Calculated properties

Formula, Symmetry, Case, Method, Remark, Result
rhombohedral LaAlO3, -, "complex of substitutional magnesium on the aluminum site and substitutional calcium on the lanthanum site, in its lowest form at each charge", r2SCAN, "rough, as the host's stress is far from linear; not checked against measurements", "lowest principal elastic dipole moment at charge 0 (positive sign: defect expands the lattice) -4.9 eV; second-largest principal component of the elastic dipole tensor for charge state 0 (positive if the defect expands the lattice) 16.1 eV; elastic dipole tensor, max. principal value (q = 0, > 0 for expansion) 17.1 eV"
"thermal ALD of Cu on Cu(111) from Cu(hfac)(cod), then O2, then H2", -, "doses: 10 Pa for 2 s then 100 Pa for 10 s then 100 Pa for 10 s, with 5 s purges, cod: 1,5-cyclooctadiene, hfac: hexafluoroacetylacetonate", a mean-field microkinetic model on r2SCAN+rVV10//rev-vdW-DF2 (worse than guessing on published processes), "this model missed its lab check; the precursor already loosens a ligand as it lands; the model has no sink for the precursor's carbon, so any that stays limits growth; saturation is unsure, as dense layers rebuild the surface; self-limited growth", "net GPC (Cu, 200 °C) 0.75 atoms/nm²; net GPC (Cu, 300 °C) 2.1 atoms/nm²; net GPC (Cu, 400 °C) 1.7 atoms/nm²"
tetragonal ordered In0.5Al0.5P, P-4m2, nickel interstitial, r2SCAN with HSE06 band edges, a lower state may be missing; a further charge may be stable; a charge may not be stable, most positive thermodynamically stable charge state 2 e
the reaction Ni(dmap)2(g) + 9/2 AlH3(N(CH3)3)(g) → NiAl3(s) + 3/2 AlH2(dmap)(g) + 1/2 Hdmap(g) + 9/2 N(CH3)3(g) + 5 H2(g), -, "Hdmap: 1-dimethylamino-2-propanol, dmap: 1-dimethylamino-2-propoxide", ωB97M-V with measured sublimation enthalpies and rev-vdW-DF2's formation energy of the solid, this method missed its lab check, ΔrH(298 K) -3.27 eV
O vacancy with added N near the amorphous HfO2/amorphous In2O3 interface, -, 0.0 Å into the amorphous HfO2 from interface 1, TASK, one site in one model; shallow levels aren't counted; the defect moves or rebonds away from this site; includes a wider rearrangement of the stack; a more oxidized form may be more stable; its depth differs with its charge, most stable defect charge state with the Fermi energy at the amorphous In2O3 valence-band edge 5 e
shorted FeCAP made of (001)-oriented Pca21 Hf0.5Zr0.5O2 and Ir(110) electrodes, -, "8 cation planes thick, ordered alloy, fcc Ir strained to fit the film, abrupt single-domain model, polarization counted from cubic fluorite", LDA on r2SCAN+rVV10 geometries, not checked against measurements, normal component of the electric field within the film (negative if directed against the polarisation) 2.0 MV/cm
bond scission of adsorbed PtF3 that gives PtF2* and F* on platinum (111), -, -, rev-vdW-DF2, -, "stretched Pt-F bond length in the TS geometry (bond breaking) 2.33 angstrom; imaginary frequency of the transition state (magnitude, rigid slab) 95 cm-1; net adsorbate charge at the transition state from Bader analysis -0.91 e; change in forward activation energy on including zero-point energy -0.03 eV"
gas-phase dissociative electron attachment e⁻ + NiCl2(OMe2) → NiCl(OMe2) + Cl⁻, -, -, CCSD(T)//ωB97X-D3(BJ), not checked against measurements, minimum energy thermochemically required for the reaction at 0 K -0.32 eV
Ni(cyclo[CCHCHCHCH])(CH2CHCH2) adsorbed on Ni/Si-terminated NiSi(010) (axes b < a < c), -, -, rev-vdW-DF2, "this method missed its lab check; an adsorbate's ring lies on the surface, and has nearly left its metal", "formation energy relative to Ni(s), CH4(g) and H2(g) 6.94 eV"
near-surface C diffusion into the Si-terminated ZrSi2(021) slab, -, "axes c < a < b, 1.6 C atoms/nm², from its most stable site on the surface to that up to 2.58 Å deep", RPBE + harmonic transition-state theory on rescaled rev-vdW-DF2 geometries and vibrations, not checked against measurements, lg(k/s⁻¹) at 200 °C -4.4; lg(k/s⁻¹) at 300 °C -1.4; lg(k/s⁻¹) at 400 °C 0.8
rutile SnO2, P42/mnm, "Ti on Sn's site, net spin 1 μB at charge +1 and 0 μB at charge 0", HISS, such values missed their lab check, "vertical PL energy, conduction band electron captured by the defect at q = +1 1.68 eV; vertical photoionization energy for hole emission from charge state +1 2.37 eV"
product complex of the gas-phase protolysis Ir(hfac)(CO)2 + HCl → IrCl(CO)2 + Hhfac, -, "singlet; Hhfac: hexafluoroacetylacetone (enol), hfac: hexafluoroacetylacetonate", ωB97X-D3(BJ), -, ΔS with respect to the free reactants at 298 K and 1 bar -132.3 J/(mol K); total Hirshfeld charge of the reactant 1 fragment 0.11 e